Calculated properties

Formula & Case & Functional & Remark & Result \\
\hline
4-layer GaSe slab stacked AbbA BaaB AbbA BaaB from bottom to top & registry given bottom first, anions in caps & optB86b-vdW & not checked against measurements; sensitive to the choice of valence shells & van der Waals gap between the facing atomic planes of layers 1 and 2 from the bottom 3.254 Å; van der Waals gap between the facing atomic planes of layers 2 and 3 from the bottom 3.246 Å; van der Waals gap between the facing atomic planes of layers 3 and 4 from the bottom 3.254 Å \\
5-layer stack of H-MoTe2 in AbA BcB CaC AbA CaC stacking & registry given bottom first, anions in caps & LDA & not checked against measurements & van der Waals gap between the facing atomic planes of layers 1 and 2 from the bottom 3.330 Å; van der Waals gap between the facing atomic planes of layers 2 and 3 from the bottom 3.339 Å; van der Waals gap between the facing atomic planes of layers 3 and 4 from the bottom 3.339 Å; van der Waals gap between the facing atomic planes of layers 4 and 5 from the bottom 3.330 Å \\